DFT results

InGaZnO4 (amorphous, low density, 4.75 g/cm³), In atom (bonded to 6 O; 3.39 Å from the defect) at an O vacancy holding one H (charge -1; as H on metal; the missing O was bonded to 3 In; nearest metals In at 2.0 Å, In at 2.2 Å, In at 2.3 Å, Ga at 3.2 Å and Zn at 3.6 Å) by LAK on r2SCAN geometries (remark: such values missed their lab check, which had only other elements; a learned potential made the glass; it may ionize in a larger cell; metals trap two of the electrons, and in HSE06 such forms are almost never as stable as charge +1) → ¹¹⁵In quadrupolar coupling constant C_Q -245 MHz
single Se atom on a pristine freestanding h-BN monolayer by rev-vdW-DF2 on r2SCAN+rVV10 geometries (remark: r2SCAN+rVV10 missed the one such barrier measured; bonds of the sheet break open; partly strain, at r2SCAN+rVV10's lattice constant) → energy of the penetration transition state with respect to the isolated atom 6.74 eV
silicon (Si), substitutional Ag (Ag_{Si}), charge -2, spin 1/2, about C1 symmetry, nucleus: Si with 4 Si at 2.35 to 2.36 Å, 3.84 Å from the atom with the most spin by DD-PBE0 on HSE06 geometries (remark: the isotropic part lacks core polarization) → isotropic hyperfine constant a(²⁹Si) -19.8 MHz, anisotropic HF interaction constant b for ²⁹Si (defined by A∥ = a + 2b) -2.86 MHz
amorphous 5:1:6 indium-gallium-zinc oxide, O atom (bonded to 2 In and 2 Zn; 3.51 Å from the defect) at an O vacancy (charge +2; the missing O was bonded to 1 In and 3 Zn; nearest metals Zn at 2.0 Å, In at 2.3 Å, Zn at 2.4 Å, Zn at 2.5 Å and In at 3.6 Å) by r2SCAN meta-GGA (remark: not checked against measurements; a learned potential made the glass; without the cell's charged background, about 0.2 eV higher per unit of positive charge; with the core hole its sign may differ) → initial-state O 1s core-level binding energy shift relative to the O average in the defect-free film -0.07 eV, defect-induced initial-state shift in the O 1s binding energy of the same atom 0.19 eV
ligand-exchange pathway from WF6 + TiCl4 to WClF5 + TiCl3F in the gas phase by r2SCAN-D4//ωB97X-D3(BJ) (remark: not checked against measurements) → heat of reaction ΔH at 298 K 12.8 kJ mol⁻¹
baddeleyite-type hafnia, complex of interstitial N and interstitial N (N_{i}–N_{i}), charge 0, C1 symmetry, local vibrational mode: the only one, mainly a stretch of N-N by r2SCAN meta-GGA (remark: its lab check passed, but had no case like this) → Δω_harm (¹⁴N → ¹⁵N at both defect N sites) -71.3 cm-1
H-transfer step from adsorbed CH3C(CH)OH to the Cu(111) surface, CH3C(CH)OH* → CH3C(CH)O* + H* by rev-vdW-DF2 (remark: this method missed its lab check) → activation energy (E_a) relative to the adsorbed reactant state 0.80 eV
gaseous Ru(C6H6)(C4H6), name: (benzene)(butadiene)ruthenium by ωB97M-V//ωB97X-D3(BJ) (remark: not checked against measurements) → vertical ionization potential 6.83 eV, IE_ad 6.26 eV
the gas-phase reaction TiMe4 → TiMe3 + Me by ωB97M(2)//PBE0-D3(BJ) → bond-breaking enthalpy at 298 K 264.1 kJ mol⁻¹
a-SiO2 terminated by OH at an areal density of 4.1 nm⁻², band of the umbrella of CH3 bonded to Si (2 modes per cell) at the reacting site after the step O-H* + O-SiMe2(NMe2)* → (O)2SiMe2* + HNMe2 (earlier: SiMe2(NMe2)2 binds at O-H and loses NMe2 as HNMe2), in-plane cell area of 1.5 nm² by GGA-PBEsol (remark: not checked against measurements; one small patch, and a learned potential made the glass; the product may have lower forms; rough, from few k-points) → in-plane infrared intensity I_x + I_y per cell 67 km/mol
crystalline Mn(CO)5I, molecular crystal, space group Cmcm, 2 formula units per primitive cell by rev-vdW-DF2 (remark: this method missed its lab check on differences between like compounds; melting and decomposition are ignored; this method overstates metal-organics' vapor pressures, on average over tenfold; this functional's sublimation energies depend on the pseudopotentials) → log10 of the vapor pressure in Pa at -50 °C -0.4, log10 of the vapor pressure in Pa at 0 °C 2.5, log10 of the vapor pressure in Pa at 25 °C 3.6, log10 of the vapor pressure in Pa at 50 °C 4.5, sublimation temperature at 1 Torr vapor pressure 265 K
amorphous In-Ga-Zn oxide (In:Ga:Zn = 2:1:1), In atom (bonded to 5 O; 3.93 Å from the defect) at an O vacancy (charge 0; the missing O was bonded to 1 In, 1 Ga and 1 Zn; nearest metals Ga at 1.5 Å, In at 1.9 Å, Zn at 2.5 Å, Ga at 3.4 Å and Zn at 3.5 Å) by LAK on r2SCAN geometries (remark: such values missed their lab check, which had only other elements; a learned potential made the glass) → ¹¹⁵In quadrupolar coupling constant C_Q -337 MHz
pristine rutile TiO2(110), surface Ti atom (bonded to 6 O; 1.1 Å below the surface's top heavy atom; one of 6 alike) by r2SCAN+rVV10 → minimum bond distance r_min(Ti–O) 1.82 Å, longest Ti–O bond length 2.09 Å
P42/nmc-phase Hf0.5Zr0.5O2 whose cation sites are 6.25% Sc and whose O sites are 1.56% vacant, the vacancies compensating the dopant, stress-free, Hf15Zr15Sc2O63 SQS supercell, one configuration by r2SCAN+rVV10 → average Born effective charge of Sc 3.96 e, average Born effective charge of Hf 5.29 e, average Born effective charge of Zr 5.39 e, average Born effective charge of O -2.67 e
nitrogen vacancy near the Al2O3/Al0.25Ga0.75N(0001) interface, 1.5 Å into Al0.25Ga0.75N from interface 1, Ga face (0001) of Al0.25Ga0.75N against Al2O3, site bonded to 1 Al + 3 Ga by r2SCAN meta-GGA (remark: one site in one model; one charge is only metastable; the same calculation in HSE06 missed its lab check) → trap energy E_T − E_V for the -1/-2 transition, with respect to the Al0.25Ga0.75N valence band 3.61 eV, trap energy E_T − E_V for the -2/-3 transition, with respect to the Al0.25Ga0.75N valence band 3.71 eV
V2P (Pnma), r2SCAN structure, axes b < a < c by r2SCAN meta-GGA → G/A (ballistic) across (111) 0.597 ×10¹⁵ S/m²
SiH2I2 adsorbed on hydroxylated monoclinic ZrO2(-111), with 4.5 bridging OH per nm², coverage 0.75 per nm², intact by ωB97M-V//r2SCAN+rVV10 (remark: not checked against measurements; at best metastable, as a reacted form is lower in r2SCAN+rVV10; a bond of the surface opens) → E_ad (negative values indicate attraction to the surface) -2.08 eV
elementary step Al(CH3)Cl2* + * → AlCl2* + CH3* on Ni(111) by harmonic transition-state theory on optB88-vdW//rev-vdW-DF2 (remark: the same calculation in rev-vdW-DF2 missed its lab check on barriers; a bond is so stretched that an adsorbate may be little more than its pieces; no saddle, as the path falls straight to the products) → log10(k_f/s⁻¹) at 200 °C 9.4, log10(k_f/s⁻¹) at 300 °C 9.8, log10(k_f/s⁻¹) at 400 °C 10.1
amorphous 1:3:2 indium-gallium-zinc oxide, O atom (neighbours Ga at 1.75 Å (which has 3 O), Ga at 1.86 Å (4 O); 2.83 Å from the defect) at an O vacancy holding one H (charge +1; as H on metal; the missing O was bonded to 2 Ga and 1 Zn; nearest metals Ga at 1.9 Å, Zn at 1.9 Å, Ga at 2.4 Å, Ga at 3.7 Å and Zn at 3.9 Å) by r2SCAN ΔSCF (remark: not checked against measurements; a learned potential made the glass; without the cell's charged background, about 0.2 eV higher per unit of positive charge) → O 1s core-level shift (CLS) from the mean O binding energy in the pristine film 0.22 eV
wurtzite GaN alloyed with Sc at 25% of the cation sites, (0001) film, +2% biaxial strain, Ga36Sc12N48 SQS cell, homogeneous polarization switching via the h-BN-like structure by r2SCAN meta-GGA → c-axis spontaneous polarization, half the polarization change on switching 111.8 μC/cm2
WSi2 (I4/mmm), free-standing 0.63 nm diameter [001] nanowire, 18 atoms per repeat, as W6Si12 by RPBE on rescaled r2SCAN geometries → N(E_F) 0.641 states/(eV atom)
amorphous Si3N4 with 4.3 NH2 and 4.3 NH per nm², inhibitor layer of CF3C2H4SH (bound by CF3C2H4SH + NH2* → C3H4SF3* + NH3), 1.16 nm² cell by rev-vdW-DF2//r2SCAN+rVV10 (remark: r2SCAN+rVV10 missed its lab check on layers' densities and losses; one patch of a glass that a learned potential made; the slab has a lower form; this layer may not form) → differential reaction energy per molecule between coverages of 0 and 0.9 nm⁻² -0.42 eV, differential reaction energy per molecule between coverages of 0.9 and 1.7 nm⁻² -0.35 eV, differential reaction energy per molecule between coverages of 1.7 and 2.6 nm⁻² -0.37 eV, differential reaction energy per molecule between coverages of 2.6 and 3.4 nm⁻² 0.01 eV, differential reaction energy per molecule between coverages of 3.4 and 4.3 nm⁻² 0.48 eV
an O vacancy holding one H in amorphous In-Ga oxide (In:Ga = 1:1), charge +1, with H bonded to Ga at 1.57 Å, and 2.66 Å from the nearest O by r2SCAN meta-GGA (remark: a learned potential made the glass; this method's wavenumbers just missed their lab check) → highest harmonic vibrational frequency of H 1825 cm-1, Bader charge of H -0.40 e
product complex of the gas-phase ligand exchange Rh(hfac)(CO)2 + Al(CH3)3 → Rh(CH3)(CO)2 + Al(hfac)(CH3)2, singlet; hfac: hexafluoroacetylacetonate by ωB97X-D3(BJ) → relative entropy at 298 K and 1 bar (vs. separated reactants) -193.6 J/(mol K), d(Rh–Al) of the additional bond between the reactants 2.36 Å, Mayer bond index of the additional Rh–Al bond joining the two reactants 0.55, d(Rh–C) of the additional bond between the reactants 2.14 Å, Mayer bond index of the additional Rh–C bond joining the two reactants 0.77, Σq_Hirshfeld (atoms of reactant 1) 0.03 e